{"formula": "alpha-Al2O3", "sg": "No. 167", "case": "Cu_i–Ca_Al center, energetically preferred configuration in each charge state", "xc": "DD-r2SCAN", "remark": "the supercell may bias an open shell's anisotropy; not checked against measurements", "slope of the formation energy with tensile biaxial strain in the (001) plane (charge +1, Fermi level at the valence band top) [meV/%]": -442, "slope of the formation energy with tensile strain under uniaxial stress along [100] (charge +1, Fermi level at the valence band top, minimum over orientations) [meV/%]": -164, "slope of the formation energy with tensile strain under uniaxial stress along [100] (charge +1, Fermi level at the valence band top, maximum over orientations) [meV/%]": -144}